Calculated properties

formula & system & theory & remark & E$_{seg}$ at the most favorable segregation site, relative to a substitutional site in bulk Ru (negative if bound) [eV] \\
\hline
Co solute at the (20$\bar{2}$1)[1$\bar{2}$10] symmetrical tilt grain boundary in hcp Ru & area per solute atom of 0.72 nm² & RPBE & the same calculation in r2SCAN missed its lab check & -0.29 \\